[rev-vdW-DF2//r2SCAN+rVV10] ZrCl4 on the clean SrO-terminated tetragonal SrTiO3(001) surface, molecular adsorbate, areal density 0.83 nm⁻² (remark: not checked against measurements; the real surface's reconstruction is left out; a bond of the surface opens): binding energy to the surface (negative if bound) = -4.18 eV
[rev-vdW-DF2] CO on Co(0001) with every fcc hollow filled by H, molecular adsorbate, areal density 1.19 nm⁻² (remark: not checked against measurements): binding energy to the surface (negative if bound) = -0.90 eV
[r2SCAN+rVV10//rev-vdW-DF2] Mo((CH3)3CN)2(N(CH3)2)2 adsorbed on Si-terminated tetragonal MoSi2(112) precovered with 1.8 (CH3)3CN per nm², 1.65 nm² surface supercell (remark: the same calculation in rev-vdW-DF2 missed its lab check on clean surfaces; the surface itself rearranges): ΔE_ads (negative for stable adsorption) = -2.16 eV, ΔΔE_ads vs. clean surface (positive = weaker binding) = 1.31 eV
[RPBE-D3//r2SCAN+rVV10] SiMe3(NMe2) adsorbed on fluorinated bixbyite Y2O3(111), with 9.3 F per nm², coverage 0.52 per nm², intact (remark: not checked against measurements; one of several forms of this termination): binding energy to the surface (negative if bound) = -0.84 eV